First-principles data

Formula; Case; Method; Remark; Transition level above valence band of In0.5Ga0.5P (0/-1) [eV]; Transition level below conduction band of In0.5Ga0.5P (0/-1) [eV]
near-interface H interstitial at coherently strained In0.5Ga0.5P on GaAs(001); 4.2 Å inside GaAs from interface 1, neighbours 1 As + 1 Ga (charge +1) and 1 Ga (charge -1); DFT-HSE06; "one site in one model; a metastable level; this method missed its lab check"; 0.76; 1.00